α-tungsten trioxide [P4/nmm] (compare: elements) was studied in PBEsol, where its band gap in PBEsol equals 0.57 eV. When WO3 (phase not stated) is measured, the band gap is 2.8 eV (indirect, approximate). orthorhombic SnTi3 was studied in r2SCAN, where its energy of formation equals -0.34 eV/atom.